monoclinic zirconia, F–Y defect pair (FO–YZr), charge +1, spin 1/2, on the O site with 3 Zr at a mean 2.09 Å, about C1 symmetry, nucleus: Zr with 7 O at 2.05 to 2.28 Å, 2.18 Å from the atom with the most spin | r2SCAN on HSE06 geometries (remark: the isotropic part lacks core polarization; in a test radical the isotropic part was over 25% off the all-electron value) | ⁹¹Zr anisotropic hyperfine coupling constant b (A∥ = a + 2b): 0.53 MHz